First-principles data

gaseous Hf(CH2tBu)Cl3, name: trichloro(neopentyl)hafnium by ωB97X-D3(BJ) → stockholder (Hirshfeld) charge on Hf 0.66 e, Hirshfeld charge on the neopentyl ligand -0.10 e, Hirshfeld net atomic charge on each chlorine -0.19 e
gaseous Hf(OMe)4(PH3), name: tetramethoxo(phosphine)hafnium by ωB97X-D3(BJ) → stockholder (Hirshfeld) charge on Hf 0.76 e, lowest Hirshfeld group charge among the methoxy ligands -0.24 e, most positive Hirshfeld partial charge on a single methoxide ligand -0.22 e, Hirshfeld (stockholder) charge on the phosphane ligand 0.18 e
gaseous HfF4(NHMe2), name: (dimethylamine)tetrafluorohafnium by ωB97X-D3(BJ) → stockholder (Hirshfeld) charge on Hf 0.88 e, Hirshfeld net atomic charge on each fluorine -0.29 e, Hirshfeld charge on the dimethylamine ligand 0.28 e
gaseous HfF4(SMe2)⁻, doublet, in loosely held pieces, anion of: (dimethyl sulfide)tetrafluorohafnium by ωB97X-D3(BJ) → stockholder (Hirshfeld) charge on Hf 0.68 e, min. signed Hirshfeld charge on one F atom -0.34 e, most positive Hirshfeld charge on a single F atom -0.32 e, spin population (Hirshfeld) of the hafnium atom 0.01, minimum F atomic spin population (Hirshfeld) 0.00, maximum Hirshfeld spin population on a single F atom 0.01
gaseous HfCl3(NiPr2)⁺, doublet, cation of: trichloro(diisopropylamido)hafnium by ωB97X-D3(BJ) → stockholder (Hirshfeld) charge on Hf 0.72 e, Hirshfeld net atomic charge on each chlorine -0.10 e, Hirshfeld charge on the diisopropylamido ligand 0.58 e, spin population (Hirshfeld) of the hafnium atom 0.04, unpaired spin population on each chlorine from Hirshfeld analysis 0.00, Hirshfeld spin population on the diisopropylamido ligand 0.94
gaseous HfCl4(OH2)⁺, doublet, cation of: aquatetrachlorohafnium by ωB97X-D3(BJ) → stockholder (Hirshfeld) charge on Hf 0.70 e, min. signed Hirshfeld charge on one Cl atom -0.10 e, most positive Hirshfeld charge on a single Cl atom 0.09 e, Hirshfeld charge on the aqua ligand 0.35 e, spin population (Hirshfeld) of the hafnium atom 0.01, minimum Cl atomic spin population (Hirshfeld) 0.00
gaseous Hf(NMe2)2(OEt)⁻, singlet, anion of: bis(dimethylamido)(ethoxo)hafnium by ωB97X-D3(BJ) → stockholder (Hirshfeld) charge on Hf 0.17 e, minimum Hirshfeld charge of any NMe2 ligand -0.42 e, maximum Hirshfeld charge among the dimethylamido ligands -0.36 e, q_Hirshfeld(OEt) -0.39 e
gaseous HfCpBr3⁻, doublet, anion of: tribromo(cyclopentadienyl)hafnium by ωB97X-D3(BJ) → stockholder (Hirshfeld) charge on Hf 0.36 e, net Hirshfeld charge on the C₅H₅ ligand -0.32 e, min. signed Hirshfeld charge on one Br atom -0.36 e, most positive Hirshfeld charge on a single Br atom -0.32 e, spin population (Hirshfeld) of the hafnium atom 0.58, Hirshfeld spin population ρs(Cp) 0.27
gaseous HfHF2⁻, singlet, anion of: difluorohydridohafnium by ωB97X-D3(BJ) → stockholder (Hirshfeld) charge on Hf -0.05 e, stockholder (Hirshfeld) charge on H -0.26 e, Hirshfeld net atomic charge on each fluorine -0.35 e
gaseous Hf(NH2)2(NMe2)⁺, singlet, cation of: diamido(dimethylamido)hafnium by ωB97X-D3(BJ) → stockholder (Hirshfeld) charge on Hf 1.08 e, stockholder (Hirshfeld) charge on each amido group -0.07 e, Hirshfeld charge on the NMe2 ligand 0.06 e
gaseous HfOCl⁺, singlet, cation of: chlorooxohafnium by ωB97X-D3(BJ) → stockholder (Hirshfeld) charge on Hf 1.43 e, stockholder (Hirshfeld) charge on O -0.36 e, stockholder (Hirshfeld) charge on Cl -0.06 e
gaseous HfF(NMe2)2⁺, singlet, cation of: bis(dimethylamido)fluorohafnium by ωB97X-D3(BJ) → stockholder (Hirshfeld) charge on Hf 1.11 e, stockholder (Hirshfeld) charge on F -0.25 e, Hirshfeld group charge per coordinated dimethylamide 0.07 e
gaseous HfEtCl2, name: dichloro(ethyl)hafnium by ωB97X-D3(BJ) → stockholder (Hirshfeld) charge on Hf 0.61 e, Hirshfeld charge of the ethyl ligand -0.17 e, Hirshfeld net atomic charge on each chlorine -0.22 e, spin population (Hirshfeld) of the hafnium atom 0.93, net Hirshfeld spin population (α − β) on CH2CH3 0.04, unpaired spin population on each chlorine from Hirshfeld analysis 0.02
gaseous HfCp(OH)2, name: (cyclopentadienyl)dihydroxohafnium by ωB97X-D3(BJ) → stockholder (Hirshfeld) charge on Hf 0.53 e, net Hirshfeld charge on the C₅H₅ ligand -0.08 e, Hirshfeld group charge of each hydroxido ligand -0.23 e, spin population (Hirshfeld) of the hafnium atom 0.84, Hirshfeld spin population ρs(Cp) 0.13, sum of the O and H Hirshfeld spin populations in each hydroxo ligand 0.01
gaseous Hf(NCO)3⁺, singlet, cation of: tris(isocyanato)hafnium by ωB97X-D3(BJ) → stockholder (Hirshfeld) charge on Hf 1.31 e, Hirshfeld charge on each isocyanato ligand -0.10 e
gaseous HfCp(OH), name: (cyclopentadienyl)(hydroxo)hafnium by ωB97X-D3(BJ) → stockholder (Hirshfeld) charge on Hf 0.33 e, net Hirshfeld charge on the C₅H₅ ligand -0.11 e, Hirshfeld charge on the hydroxyl group -0.23 e
gaseous HfCl3(NH3), name: amminetrichlorohafnium by ωB97X-D3(BJ) → stockholder (Hirshfeld) charge on Hf 0.46 e, min. signed Hirshfeld charge on one Cl atom -0.25 e, most positive Hirshfeld charge on a single Cl atom -0.23 e, Hirshfeld ligand charge q(NH₃) 0.27 e, spin population (Hirshfeld) of the hafnium atom 0.88, unpaired spin population on each chlorine from Hirshfeld analysis 0.02
gaseous HfCpBr⁺, doublet, cation of: bromo(cyclopentadienyl)hafnium by ωB97X-D3(BJ) → stockholder (Hirshfeld) charge on Hf 0.85 e, net Hirshfeld charge on the C₅H₅ ligand 0.21 e, stockholder (Hirshfeld) charge on Br -0.06 e, spin population (Hirshfeld) of the hafnium atom 0.86, Hirshfeld spin population ρs(Cp) 0.13, spin population (Hirshfeld) of the bromine atom 0.01
gaseous Hf(SMe)4, name: tetrakis(methanethiolato)hafnium by ωB97X-D3(BJ) → stockholder (Hirshfeld) charge on Hf 0.46 e, Hirshfeld charge on each methanethiolato ligand -0.11 e
gaseous Hf(OH)2⁻, doublet, anion of: dihydroxohafnium by ωB97X-D3(BJ) → stockholder (Hirshfeld) charge on Hf -0.33 e, Hirshfeld group charge of each hydroxido ligand -0.34 e, spin population (Hirshfeld) of the hafnium atom 0.99, sum of the O and H Hirshfeld spin populations in each hydroxo ligand 0.00
gaseous HfCpF⁺, doublet, cation of: (cyclopentadienyl)fluorohafnium by ωB97X-D3(BJ) → stockholder (Hirshfeld) charge on Hf 1.00 e, net Hirshfeld charge on the C₅H₅ ligand 0.23 e, stockholder (Hirshfeld) charge on F -0.22 e, spin population (Hirshfeld) of the hafnium atom 0.87, Hirshfeld spin population ρs(Cp) 0.13, spin population (Hirshfeld) of the fluorine atom 0.01
gaseous HfO2⁻, doublet, anion of: hafnium dioxide by ωB97X-D3(BJ) → stockholder (Hirshfeld) charge on Hf 0.28 e, Hirshfeld net atomic charge on each oxygen -0.64 e, spin population (Hirshfeld) of the hafnium atom 0.99, unpaired spin population on each oxygen from Hirshfeld analysis 0.01
gaseous HfCl3(OMe), name: trichloro(methoxo)hafnium by ωB97X-D3(BJ) → stockholder (Hirshfeld) charge on Hf 0.72 e, Hirshfeld net atomic charge on each chlorine -0.20 e, total Hirshfeld charge of the OCH₃ ligand -0.12 e
gaseous Hf(OMe)3⁺, singlet, cation of: trimethoxohafnium by ωB97X-D3(BJ) → stockholder (Hirshfeld) charge on Hf 1.24 e, Hirshfeld fragment charge of each methoxido ligand -0.08 e